compound  space group  method  remark  heat of formation [eV per atom]
rhombohedral Pb<sub>2</sub>SSe  R-3m  MS2  doubtful: it includes the strain energy of another functional's geometry  -0.5
TaSiC2  Pmm2  rSCAN  doubtful: it includes the strain energy of another functional's geometry  0.5
trigonal WSSe  P-3m1  PBE+D3(BJ)  -  -0.7
rhombohedral EuAl<sub>7</sub>Ge<sub>3</sub>  R-3c  PBE+U  -  0.0
ZrCrN2  P4/mmm  MS2  -  -1.2
rhombohedral SrGeSe<sub>3</sub>  R32  GGA-PBEsol  doubtful: it includes the strain energy of another functional's geometry  -0.7
VOTe  Pmn21  GGA-PBEsol  -  -1.1
GePb4C5  R3m  DFT-LDA  -  1.3
hexagonal ScAlN<sub>2</sub>  P-6m2  MACE-MPA-0 (machine-learned potential)  -  -1.5
ScAgO3  P63cm  GGA-PBE  -  -1.7
trigonal K<sub>2</sub>AuCl<sub>3</sub>  P-3m1  GGA-PBEsol  -  -1.2
Mg3HgSTe3  P3m1  GGA-PBE  doubtful: it includes the strain energy of another functional's geometry  -0.8